Simulation summary

1. Cu₂NiMnO₆ (R3, no. 146): HSE06 mean atomic volume 9.3 Å³ per atom
2. Mn₃As₂ (P3̄m1, no. 164): r²SCAN+rVV10 mean atomic volume 18.3 Å³ per atom
3. Rh₃SnH (Pm3̄m, no. 221): PBEsol with the coupling to phonons Sommerfeld coefficient 8.83 mJ/(mol K²)
4. Ra₃SnS₄ (R3m, no. 160): HSE06 calculated direct gap Eg^dir 2.31 eV